DFT results

r²SCAN run on Nb6InBi in Pm-3 finished: volumetric mass density = 9.64 g/cc, cohesion energy = 5.45 eV atom⁻¹, D(EF) = 1.422 per eV per atom